Simulation summary

DFT (r2SCAN) run on GaNi4La2Si3 (space group P-4m2) finished: 11 component of the elastic stiffness tensor in Voigt notation = 208 GPa, 12 component of the elastic stiffness tensor in Voigt notation = 63.0 GPa, 13 component of the elastic stiffness tensor in Voigt notation = 106 GPa, 33 component of the elastic stiffness tensor in Voigt notation = 168 GPa, 44 component of the elastic stiffness tensor in Voigt notation = 72.3 GPa, 66 component of the elastic stiffness tensor in Voigt notation = 32.5 GPa